Simulation summary

crystal  space group  case  theory  remark  result
AlGaBaTe4  P4/nbm, #125  -  HSE06  -  ΔH_f -1.01 eV atom⁻¹
ZnCu5Au4  -  slab model of the (100) surface, about 13 Å thick (on the ordered crystal's own axes), with Pt for the outermost Au  HSE06  -  workfunction 4.83 eV
RuCoCu2Al6  P3m1  -  HSE06  doubtful: it includes the strain energy of another functional's geometry  ΔH_f -0.40 eV atom⁻¹
ZrTiGe4O12  C2  neutral Ti interstitial, 36-atom cell  HSE06  -  maximum host-atom displacement 3.375 angstrom
CrTi3CN3  R3m, #160  neutral point defect V_{N} (site 2 of 3), 32-atom cell  PBEsol+DMFT  -  largest screened d-shell local moment in the paramagnetic phase 2.234 Bohr magnetons; largest instantaneous d-electron local moment 2.636 Bohr magnetons
(100)-oriented Rb2SiH5F surface  I4mm, #107  11.4 Å film  PBEsol  -  ionisation energy 4.34 eV
NbMoS2Se2  Cm  sheet, 1 layer  TM  -  density of states N(E) averaged over approximately E_F ± 0.2 eV 0.545 states/eV per atom
(100)-oriented PdFeYSi2 surface  I-4m2, #119  11.8 Å film  PBEsol  -  density of states N(E) averaged over approximately E_F ± 0.2 eV 0.680 states/eV per atom; spin polarization around the Fermi energy -6.19 %; highest spin magnetic moment among all atomic sites 1.501 Bohr magnetons